A Ti substitutional on Ta in tantalum vanadium carbide (Ta2VC3) (C2/m, No. 12) (site fraction 1/10) was studied in LDA (remark: doubtful: it includes the strain energy of another functional's geometry), where its ΔE_sub equals -0.8 eV.
Within GGA-PBE, ordered In0.4Ga0.2Al0.4As (Cm, No. 8) is found to have an a-axis lattice constant of 7.240 Å, a length of lattice vector b of 4.182 Å and a c-axis length of 17.26 Å.
ordered Al0.75Ga0.25P0.25As0.75 (Pm, No. 6) was studied in GGA-PBEsol, where its ΔEf equals -0.4 eV atom⁻¹.
the F1 Li2 Mn1 O2(010) surface (Cc, No. 9) (slab thickness = 13.1 Å) was studied in MS2 (remark: doubtful: it includes the strain energy of another functional's geometry), where its surface formation energy equals 1.3 J m⁻².
Within GGA-PBE, hexagonal LiO (P63/mmc) is found to have a ΔEf of -1.4 eV atom⁻¹. In experiments on it, the formation enthalpy is -1.645 eV/atom (298 K).
An Al substitutional on Zn (site 2 of 3) in ordered Mg0.4Zn0.6O (R3m, No. 160) (site fraction 1/9) was studied in GGA-PBE, where its a-axis lattice constant equals 3.269 Å, its c-axis length equals 39.85 Å, its mean distance between the dopant and its 4 nearest neighbours equals 1.818 Å and its ΔV_atom/V_atom equals -0.158 %.
Within GGA-PBE, the (111) surface of Tl (Im-3m) (12.6 Å film) is found to have an average nearest-neighbor distance ⟨dNN⟩ of 3.378 Å, a height difference between the highest and lowest nuclei in the film of 11.03 Å and a separation of the closest pair of atoms of 3.351 Å.
O8 Si1 Sn2 Ti1 (Immm, No. 71) was studied in GGA-PBE, where its electron effective mass m* equals 1.28 mₑ.
Cd3 Se1 Te2 (P31m, No. 157) was studied in PET-OMat-S+D3(BJ) (machine-learned potential), where its volume equals 33 A^3/atom.
A Cd substitutional on Na in N3 Na1 Si2 (Cmc21, No. 36) (Cd doping level: 25%) was studied in HSE06, where its computed maximum bandgap in the neighbourhood of the Fermi energy equals 2.986 eV and its computed occupied-unoccupied gap equals 0.000 eV.
A Ta substitutional on Zr (site 2 of 3) in C1 Hf1 N3 Zr3 (R3m, No. 160) (site fraction 1/12) was studied in GGA-PBE, where its ΔE_sub equals 1.1 eV.
Within PBE+rVV10L, the (100) surface plane of platinum iridium silicide (PtIrSi2) (Pmn21, No. 31) (slab thickness = 7.1 Å) (remark: doubtful: it includes the strain energy of another functional's geometry) is found to have a surface formation energy of 2.3 J m⁻².
molybdenum indium selenide (Mo3InSe3) (P63/m, No. 176) was studied in GGA-PBE, where its a-axis lattice constant equals 9.106 Å and its c-axis length equals 4.512 Å. Experimentally, it has a = 8.835, c = 4.492 Å (Tl2Mo6Se6 type, single crystal, X-ray diffraction).
An isolated sheet of Bi2 Ge1 Se2 Te2 (R3m, No. 160) (1 monolayer) was studied in LAK (remark: doubtful), where its electron affinity (EA) equals 4.4 eV.
A La substitutional on Sr in a sheet of Cu1 I2 O2 Sr2 (La doping level: 12.5%) was studied in GGA-PBE, where its vacuum work function equals 5.4 eV.
The (0001) surface of NbGe2 (P6222) (11.4 Å film) was studied in GGA-PBE, where its average DOS within approximately ±0.2 eV of the Fermi level equals 0.776 states/eV per atom.
Within GGA-PBE, a S substitutional on N (next to 2 Nb and 4 Ta) in ordered Ta0.75Nb0.25N (Cmm2, No. 35) (S doping level: 6.25%) is found to have an a-axis lattice constant of 5.835 Å, a length of lattice vector b of 5.956 Å, a c-axis length of 5.164 Å, a mean distance between the dopant and its 6 nearest neighbours of 2.352 Å and a ΔV_atom/V_atom of 2.636 %.
Within GGA-PBEsol, the (11-20) surface of CoCuSn2 (P-3m1) (4.0 Å film) is found to have an average DOS within approximately ±0.2 eV of the Fermi level of 0.885 states/eV per atom, a spin polarization near EF of -46.86 % and a maximum spin magnetic moment on a single atom of 0.521 Bohr magnetons.
calcium silver germanide (CaAgGe) (P-62m, No. 189) was studied in r²SCAN, where its average DOS within approximately ±0.4 eV of the Fermi level equals 0.509 states/eV per atom.
Within GGA-PBE, a neutral missing Ge atom (3-fold site) in ordered Sn0.5Si1.5GeC (P3m1, No. 156) (cell size N_atoms = 32) is found to have a mean radial shift ⟨Δr⟩ of the defect's first neighbours (negative if inward) of -0.576 Å and a maximum atomic displacement in the host lattice of 0.585 Å.
Within LDA, the (11-20) surface of GaAl2As3 (P3m1) (6.0 Å film) is found to have an electron affinity (EA) of 5.2 eV.
Within GLLB-SC, an isolated sheet of boron nitride (P-6m2, No. 187) (1 monolayer) is found to have a mh* (harmonic average over directions) of 0.775 mₑ.
Within GGA-PBEsol, a neutral missing Mg atom (site 2 of 3) in magnesium zinc sulfide (Mg5ZnS6) (Cmmm, No. 65) (cell size N_atoms = 24) is found to have a mean radial shift ⟨Δr⟩ of the defect's first neighbours (negative if inward) of 0.039 Å and a maximum atomic displacement in the host lattice of 0.093 Å.
Within SevenNet-0 (machine-learned potential), Al2 Ga2 In1 N6 Y1 (Cm, No. 8) is found to have a polycrystalline shear wave velocity of 3.469 km/s and a θD from elastic constants of 489.8 K.
molybdenum tin oxide (MoSn3O8) (Cmmm, No. 65) was studied in SevenNet-l3i5 (machine-learned potential), where its modulus of rigidity (Hill average) equals 44.75 GPa and its Hill-averaged Young's modulus equals 124.6 GPa.
the C2 Si1 Ta1(11-20) surface (P3m1, No. 156) (slab thickness = 9.7 Å) was studied in GGA-PBE, where its average nearest-neighbor distance ⟨dNN⟩ equals 1.922 Å, its height difference between the highest and lowest nuclei in the film equals 8.291 Å and its separation of the closest pair of atoms equals 1.817 Å.
Within PBE+D3(BJ), ordered LiGa0.5In0.5O2 (C2221, No. 20) is found to have a mh* (harmonic average over directions) of 1.364 mₑ.
LaFe4P12 (Im-3) was studied in r²SCAN (remark: doubtful), where its average DOS within approximately ±0.4 eV of the Fermi level equals 0.299 states/eV per atom.
Within GGA-PBE, a Ni substitutional on Co in RhCoAl2 intermetallic (P4/mmm, No. 123) (Ni doping level: 25%) is found to have an a-axis lattice constant of 2.953 Å, a c-axis length of 5.809 Å, a mean distance between the dopant and its 8 nearest neighbours of 2.515 Å and a ΔV_atom/V_atom of 0.560 %.
ordered Sn0.5Si0.5O2 (P21/c, No. 14) was studied in GGA-PBEsol, where its mh* (harmonic average over directions) equals 1.411 mₑ and its maximum zone-centre phonon frequency ω_max of the modelled cell equals 819.2 1/cm.
An As substitutional on S (next to 4 Zn) in ordered Cd0.4Zn0.6S0.6Se0.4 (Cm, No. 8) (site fraction 1/9) was studied in GGA-PBE, where its a-axis lattice constant equals 7.031 Å, its length of lattice vector b equals 4.058 Å, its c-axis length equals 16.94 Å, its mean distance between the dopant and its 4 nearest neighbours equals 2.455 Å and its ΔV_atom/V_atom equals 0.971 %.
A (110)-oriented film of YDS (thickness ≈ 11 Å) was studied in LAK, where its electron affinity (EA) equals 2.1 eV.